Calculated properties

Bi$_2$Ge$_2$O$_7$ (space group I$\bar{4}$2d) / G0W0 with spin-orbit coupling / calculated band gap 3.65 eV
mercury telluride (space group P2$_1$/m), nonmagnetic calculation / r2SCAN+rVV10 / calculated band gap 0.00 eV; vs expt.: HgTe (F-43m): band gap = 0.0 eV (300 K)
Na6BiNb5F36 (space group P1) / optB86b-vdW / calculated band gap 3.21 eV
BiSbF7 (space group P1) / HSE06 / calculated band gap 5.60 eV
Ca2AlNbO6 (space group P21/c) / HSE06 / calculated band gap 5.10 eV
SnGeO4 (space group P21/c) / HSE06 / calculated band gap 3.01 eV
VNi$_{23}$Mg$_{12}$O$_{36}$ (space group Cm) / r2SCAN+U / calculated band gap 1.26 eV
Ga$_2$Ta$_2$ZrC$_2$ (space group P6$_3$/mmc) / r2SCAN / calculated band gap 0.00 eV